Simulation summary

We ran DFT-PBEsol on Th diffusion along the coincidence interface of Ir(111) with bcc Ta(110) (commensurate 6:5 supercell, rotated 19.5°, with Ta strained 0.8%/-1.3%) (remark: the same calculation in r2SCAN missed its lab check; an idealized interface) and found that its energy of Th in the substitutional position above its ground-state configuration there is 0.00 eV and its excess energy of the Th_Ir–V_Ir defect complex over the most favorable Th state there is 0.15 eV.